First-principles data

formula  system  theory  remark  result
slab model of the monoclinic ZrO2 (111) surface (P21/c, free-standing, 5 cation layers)  biaxially strained by +1.5%, no adsorbates  r2SCAN+rVV10  not checked against measurements  avg. bond length of surface O (CN = 2) 2.01 Å; average Bader charge of surface O_2c -1.26 e; avg. bond length of surface O (CN = 3) 2.17 Å; average Bader charge of surface O_3c -1.34 e; avg. bond length of surface O (CN = 4) 2.23 Å; average Bader charge of surface O_4c -1.35 e
slab model of the monoclinic HfO2 (010) surface (P21/c, free-standing, 6 cation layers)  biaxially strained by +3%, no adsorbates  r2SCAN+rVV10  not checked against measurements  avg. bond length of surface O (CN = 2) 2.00 Å; average Bader charge of surface O_2c -1.25 e; avg. bond length of surface O (CN = 4) 2.25 Å; average Bader charge of surface O_4c -1.38 e
slab model of the monoclinic Hf0.5Zr0.5O2 (011) surface (P21/c, free-standing, 10 cation layers)  alternating Hf and Zr planes, bare surfaces  r2SCAN+rVV10  not checked against measurements  avg. bond length of surface O (CN = 2) 1.98 Å; average Bader charge of surface O_2c -1.21 e; avg. bond length of surface O (CN = 3) 2.12 Å; average Bader charge of surface O_3c -1.32 e